Computed values

Crystal  Space group  System  Method  Remark  Result
Y3NiAl3Ge2  P-62m, No. 189  structure optimized with r2SCAN  LAK  -  ballistic-limit conductance per cross-sectional area, current crossing the (0001) plane 0.241 ×10¹⁵ S/m²; ballistic-limit conductance per cross-sectional area, current crossing the (10-10) plane 0.358 ×10¹⁵ S/m²; ballistic-limit conductance per cross-sectional area, current crossing the (11-20) plane 0.358 ×10¹⁵ S/m²; ballistic-limit conductance per cross-sectional area, current crossing the (10-11) plane 0.307 ×10¹⁵ S/m²
γ-molybdenum monocarbide  -  structure optimized with r2SCAN  DFT (PBEsol)  -  ballistic-limit conductance per cross-sectional area, current crossing the (0001) plane 0.362 ×10¹⁵ S/m²; ballistic-limit conductance per cross-sectional area, current crossing the (10-10) plane 0.455 ×10¹⁵ S/m²; ballistic-limit conductance per cross-sectional area, current crossing the (11-20) plane 0.458 ×10¹⁵ S/m²; ballistic-limit conductance per cross-sectional area, current crossing the (10-11) plane 0.466 ×10¹⁵ S/m²
half-Heusler MgNiBi  F-43m  r2SCAN structure  r2SCAN meta-GGA  -  ballistic-limit conductance per cross-sectional area, current crossing the (001) plane 0.669 ×10¹⁵ S/m²; ballistic-limit conductance per cross-sectional area, current crossing the (110) plane 0.656 ×10¹⁵ S/m²; ballistic-limit conductance per cross-sectional area, current crossing the (111) plane 0.683 ×10¹⁵ S/m²
B33 ZrNi  Cmcm, No. 63  r2SCAN-optimized geometry with lattice parameters a < c < b  DFT (PBEsol)  the lattice has imaginary phonons at 295 K in one or more functionals  ballistic-limit conductance per cross-sectional area, current crossing the (001) plane 0.417 ×10¹⁵ S/m²; ballistic-limit conductance per cross-sectional area, current crossing the (100) plane 0.545 ×10¹⁵ S/m²; ballistic-limit conductance per cross-sectional area, current crossing the (010) plane 0.483 ×10¹⁵ S/m²; ballistic-limit conductance per cross-sectional area, current crossing the (110) plane 0.544 ×10¹⁵ S/m²; ballistic-limit conductance per cross-sectional area, current crossing the (101) plane 0.531 ×10¹⁵ S/m²; ballistic-limit conductance per cross-sectional area, current crossing the (011) plane 0.425 ×10¹⁵ S/m²
SrIn2  P63/mmc, No. 194  structure optimized with r2SCAN  DFT (PBEsol)  -  ballistic-limit conductance per cross-sectional area, current crossing the (0001) plane 0.0726 ×10¹⁵ S/m²; ballistic-limit conductance per cross-sectional area, current crossing the (10-10) plane 0.126 ×10¹⁵ S/m²; ballistic-limit conductance per cross-sectional area, current crossing the (11-20) plane 0.127 ×10¹⁵ S/m²; ballistic-limit conductance per cross-sectional area, current crossing the (10-11) plane 0.118 ×10¹⁵ S/m²
Pt3Bi2Se2  I213, No. 199  structure optimized with r2SCAN  r²SCAN+SOC  -  ballistic-limit conductance per cross-sectional area, current crossing the (001) plane 0.197 ×10¹⁵ S/m²; ballistic-limit conductance per cross-sectional area, current crossing the (110) plane 0.193 ×10¹⁵ S/m²; ballistic-limit conductance per cross-sectional area, current crossing the (111) plane 0.194 ×10¹⁵ S/m²
Zr5Pb3Si  P63/mcm, No. 193  structure optimized with r2SCAN  r²SCAN+SOC  -  ballistic-limit conductance per cross-sectional area, current crossing the (0001) plane 0.381 ×10¹⁵ S/m²; ballistic-limit conductance per cross-sectional area, current crossing the (10-10) plane 0.242 ×10¹⁵ S/m²; ballistic-limit conductance per cross-sectional area, current crossing the (11-20) plane 0.246 ×10¹⁵ S/m²; ballistic-limit conductance per cross-sectional area, current crossing the (10-11) plane 0.353 ×10¹⁵ S/m²
C14 MgIr2  -  structure optimized with r2SCAN  HSE06 hybrid DFT  -  ballistic-limit conductance per cross-sectional area, current crossing the (0001) plane 0.582 ×10¹⁵ S/m²; ballistic-limit conductance per cross-sectional area, current crossing the (10-10) plane 0.721 ×10¹⁵ S/m²; ballistic-limit conductance per cross-sectional area, current crossing the (11-20) plane 0.727 ×10¹⁵ S/m²; ballistic-limit conductance per cross-sectional area, current crossing the (10-11) plane 0.728 ×10¹⁵ S/m²
LaRh2B2C  I4/mmm  r2SCAN structure  r2SCAN meta-GGA  -  ballistic-limit conductance per cross-sectional area, current crossing the (001) plane 0.428 ×10¹⁵ S/m²; ballistic-limit conductance per cross-sectional area, current crossing the (100) plane 0.575 ×10¹⁵ S/m²; ballistic-limit conductance per cross-sectional area, current crossing the (110) plane 0.556 ×10¹⁵ S/m²; ballistic-limit conductance per cross-sectional area, current crossing the (101) plane 0.553 ×10¹⁵ S/m²; ballistic-limit conductance per cross-sectional area, current crossing the (111) plane 0.549 ×10¹⁵ S/m²
Zr3Rh5  Cmcm  r2SCAN structure, axes b < c < a  r²SCAN+SOC  -  ballistic-limit conductance per cross-sectional area, current crossing the (111) plane 0.293 ×10¹⁵ S/m²
BaAg5  P6/mmm  r2SCAN structure  DFT (PBEsol)  -  ballistic-limit conductance per cross-sectional area, current crossing the (0001) plane 0.660 ×10¹⁵ S/m²; ballistic-limit conductance per cross-sectional area, current crossing the (10-10) plane 0.404 ×10¹⁵ S/m²; ballistic-limit conductance per cross-sectional area, current crossing the (11-20) plane 0.424 ×10¹⁵ S/m²; ballistic-limit conductance per cross-sectional area, current crossing the (10-11) plane 0.593 ×10¹⁵ S/m²
La3Tl5  Cmcm, No. 63  r2SCAN-relaxed structure, b < a < c  r2SCAN meta-GGA  -  ballistic-limit conductance per cross-sectional area, current crossing the (111) plane 0.229 ×10¹⁵ S/m²
LaRhAs  I41md  r2SCAN structure  r2SCAN meta-GGA  -  ballistic-limit conductance per cross-sectional area, current crossing the (001) plane 0.252 ×10¹⁵ S/m²; ballistic-limit conductance per cross-sectional area, current crossing the (100) plane 0.334 ×10¹⁵ S/m²; ballistic-limit conductance per cross-sectional area, current crossing the (110) plane 0.395 ×10¹⁵ S/m²; ballistic-limit conductance per cross-sectional area, current crossing the (101) plane 0.339 ×10¹⁵ S/m²; ballistic-limit conductance per cross-sectional area, current crossing the (111) plane 0.393 ×10¹⁵ S/m²
AlB2-type HfB2  P6/mmm  r2SCAN structure  DFT (PBEsol)  -  ballistic-limit conductance per cross-sectional area, current crossing the (0001) plane 0.316 ×10¹⁵ S/m²; ballistic-limit conductance per cross-sectional area, current crossing the (10-10) plane 0.345 ×10¹⁵ S/m²; ballistic-limit conductance per cross-sectional area, current crossing the (11-20) plane 0.346 ×10¹⁵ S/m²; ballistic-limit conductance per cross-sectional area, current crossing the (10-11) plane 0.342 ×10¹⁵ S/m²
PdBi  P63/mmc  -  LAK  not checked against measurements  ballistic-limit conductance per cross-sectional area, current crossing the (0001) plane 0.704 ×10¹⁵ S/m²; ballistic-limit conductance per cross-sectional area, current crossing the (10-10) plane 0.734 ×10¹⁵ S/m²; ballistic-limit conductance per cross-sectional area, current crossing the (11-20) plane 0.761 ×10¹⁵ S/m²; ballistic-limit conductance per cross-sectional area, current crossing the (10-11) plane 0.717 ×10¹⁵ S/m²; orientation-averaged ballistic conductance per unit area 0.716 ×10¹⁵ S/m²
Sr2Rh5B4  Fmmm  r2SCAN structure, axes a < b < c  r2SCAN meta-GGA  -  ballistic-limit conductance per cross-sectional area, current crossing the (111) plane 0.400 ×10¹⁵ S/m²